Simulation summary

amorphous Ga-Zn oxide (Ga:Zn = 2:1), O atom (bonded to 1 Ga and 3 Zn; 2.41 Å from the defect) at an O vacancy with one H 2.3 Å away (charge -1; as H on metal; the missing O was bonded to 2 Ga and 1 Zn; the metals nearest to the vacant site are Zn at 1.2 Å, Ga at 1.7 Å, Ga at 2.5 Å, Ga at 3.0 Å and Ga at 3.1 Å) | LAK on r2SCAN geometries (remark: such values missed their lab check; a learned potential made the glass; metals trap two of the electrons) | ¹⁷O quadrupole coupling C_Q (eQV_zz/h) -3.61 MHz
shorted capacitor of tetragonal (P4mm) BaTiO3 (001) between Ru(0001) electrodes, 11 cation planes thick, ending in TiO2, hcp Ru strained to fit the film, abrupt single-domain model | PBEsol with a finer k-mesh on r2SCAN+rVV10 geometries (remark: the same calculation in r2SCAN+rVV10 missed its lab check; carriers spilled into the film in r2SCAN+rVV10, so barriers and fields reflect a pinned band edge, not the interface; includes any change in the interface's bonding) | electron barrier with polarization pointing away from the electrode minus that with it pointing toward the electrode 0.27 eV
GaAl7N8 (Cm), Ni interstitial (Ni_i), alloy with ordered site occupancies, growth conditions best suited to forming the defect, μ_Ni − μ_Ni(elemental) = -0.66 eV | r2SCAN with HSE06 band edges (remark: a lower state may be missing; not checked against measurements) | defect formation energy ΔH_D,q (q = -3, E_F = E_V) 22.01 eV
amorphous In-Ga-Zn-O (In:Ga:Zn = 2:1:2), O atom (bonded to 2 In, 1 Ga and 1 Zn; 2.88 Å from the defect) at an O vacancy (charge +2; the missing O was bonded to 2 In, 1 Ga and 1 Zn; nearest metals Ga at 1.6 Å, Zn at 1.9 Å, In at 2.5 Å, In at 2.7 Å and In at 3.3 Å) | r2SCAN (remark: not checked against measurements; a learned potential made the glass; includes a lasting rearrangement of the glass; without the cell's charged background, about 0.2 eV higher per unit of positive charge; with the core hole its sign may differ) | ΔE_B(O 1s, initial state) with respect to the pristine-film O average 0.37 eV | O 1s binding energy shift without final-state effects, relative to the same atom in the absence of the defect 0.56 eV
the reaction SiIOH* → OH* + SiI* on Si-terminated tetragonal MoSi2(112) | harmonic transition-state theory on RPBE//rev-vdW-DF2 (remark: the surface itself rearranges) | log10 of the site-normalized backward rate constant in s⁻¹ at unit coverages, 300 °C 5.6
rhodium monosilicide (RhSi) (Pnma), bound S–vacancy pair, with the vacancy on the Rh site,, 4 Si and 1 Rh around S, counting Rh vacancy formation relative to pure Rh, S supplied by H2S with loss of H2 | r2SCAN (remark: not checked against measurements) | solution energy without ZPE correction 3.43 eV | ZPE-corrected solution energy 3.35 eV
wurtzite beryllium monoxide, substitutional Li on the Be site (Li_Be), total spin moment of 1 μB in the 0 charge state and 0 μB in the -1 charge state | HISS + one-dimensional multiphonon theory with HSE06 coupling (remark: from an extrapolated curve; near or past the s-wave limit, so it only shows fast capture; such values missed their lab check badly, and real capture can be far faster) | hole capture cross section by direct multiphonon emission at 300 K for the defect in charge state -1 2.5e-12 cm²
rutile tin(IV) oxide, Li interstitial (Li_i), charge state +1 | r2SCAN | on-site force constant of Li along the softest direction 3.5 eV/Å² | middle eigenvalue of the on-site force-constant matrix of Li 11.9 eV/Å² | on-site IFC of Li (stiffest axis) 11.9 eV/Å²
hafnium zirconate (HfZrO4) (Pc), interstitial O complexed with substitutional Si on the Hf site (O_i–Si_Hf), polar orthorhombic phase, alternating Hf and Zr (001) planes, +2 charge state, 4-fold coordinated O site, C1 symmetry | RPBE at r2SCAN's lattice | mean separation of the defect's silicon atom from 3 neighbouring oxygen atoms 1.656 Å | shortest O–O bond length at the defect 1.471 Å | O–O distance, 2nd shortest at the defect 1.482 Å
reaction Ru(C2H5)Cp(CO)2* → Ru(cyclo[CCHCHCHCH])(C2H5)(CO)2* + H* on Ru(10-15) precovered with 8.9 O per nm², simulation cell of 1.69 nm² in the surface plane | rev-vdW-DF2 (remark: this method missed its lab check on clean surfaces' barriers; the layer has a lower arrangement that the search missed; the layer rearranges into a higher form than its reference, and a lower one may exist; the search may have missed a lower arrangement of the layer; it binds differently on the clean surface) | change in apparent activation energy relative to the clean surface, both measured from the gas phase 1.90 eV
the reaction W(C6H6)2* + O* → W(C6H6)* + cyclo[CH(O)CHCHCHCHCH]* on W(110) | rev-vdW-DF2 (remark: this method missed its lab check; only an estimate, as no saddle converged) | activation energy relative to the separately adsorbed reactants 1.47 eV
α-cristobalite SiO2(101) with 4.9 single silanols per nm², reaction O-H* + In(acac)3 → O-In(acac)2* + Hacac (first ligand exchange), 1.63 nm² cell | transition-state theory on r2SCAN+rVV10 (remark: this method missed its lab check on barriers; a higher saddle may lie on the way; the products lie above the transition state) | log10 of the rate constant (s⁻¹) for reaction from the adsorbed state at 100 °C 9.7 | log10 of the rate constant (s⁻¹) for reaction from the adsorbed state at 200 °C 10.3 | log10 of the rate constant (s⁻¹) for reaction from the adsorbed state at 300 °C 10.7 | log10 of the rate constant (s⁻¹) for reaction from the adsorbed state at 400 °C 11.0
θ-aluminum(III) oxide, substitutional Si on the Al site (Si_Al), charge +1, Cs symmetry, atom: the defect's Si, with 4 O as neighbours | r2SCAN | highest local vibrational mode (LVM) frequency with only this atom allowed to move 682 cm⁻¹ | single-atom vibrational frequency along the axis of intermediate stiffness with all other atoms frozen 657 cm⁻¹ | Einstein-oscillator wavenumber ν̃_E for one atom vibrating along its axis of smallest force constant in an otherwise rigid lattice 604 cm⁻¹
C-type scandium sesquioxide, substitutional Sr on the Sc site (Sr_Sc), 8a site, CN = 6 (O), d_avg = 2.12 Å | DD-RSH-CAM | closest strontium–oxygen distance, charge state +1 2.36 Å | strontium displacement from the lattice site in the +1 charge state 0.00 Å | closest strontium–oxygen distance, charge state -1 2.38 Å | strontium displacement from the lattice site in the -1 charge state 0.01 Å
monoclinic HfO2 (P21/c), C on O's site next to Ca on Hf's site, charge 0, spin 1, on the O site with 3 Hf at a mean 2.08 Å, about C1 symmetry, nucleus: Ca with 6 O at 2.16 to 2.36 Å and 1 C at 2.42 Å, part of the defect, 2.42 Å from the atom with the most spin | HSE06 | quadrupole coupling constant e²qQ/h of ⁴³Ca -2.82 MHz | quadrupole asymmetry parameter 0.62 | site spin magnetisation (Voronoi-cell integration) 0.040 electrons | spin-up minus spin-down p occupation in the atom's PAW sphere 0.003 electrons | integrated d spin density inside the atomic PAW sphere 0.023 electrons
gaseous GaCl2(hmds), name: (bis(trimethylsilyl)amido)dichlorogallium | G0W0@ωB97X-D3(BJ)//ωB97X-D3(BJ) (remark: not checked against measurements) | BE of occupied level 26 (levels counted from the highest, degeneracies grouped) 27.4 eV